DFT results

| Compound | Symmetry | Functional | Remark | Result |
|---|---|---|---|---|
| SnNb5 | P2/m | DFT-r2SCAN | - | volume per atom 18.5 A^3/atom |
| Hf2Ge2SeS | P4mm | r²SCANh | - | volume per atom 17.9 A^3/atom |
| CaCdTe2 | P4/mmm | HISS | - | Debye temperature from elastic wave velocities 224.4 K |
| FeRe3B4 | Pm | DFT-r2SCAN | - | magnetic moment per atom 0.36 μB per atom |
| V2Ni3CoSi6 | Fmm2 | DFT-PBEsol | - | incompressibility 180 GPa |
| NbTa2Si3C6 | P3m1 | DFT-PBEsol | - | lowest ω_opt(Γ) (< 0 if imaginary) 40.27 cm-1 |
| Mo2CrLi3O6 | C2/m | vdW-DF-C09 | not the ground state; doubtful: it includes the strain energy of another functional's geometry | formation energy per atom -2.21 eV/atom |
| InVAsF6 | P3 | DFT-r2SCAN | - | formation energy per atom -2.32 eV/atom |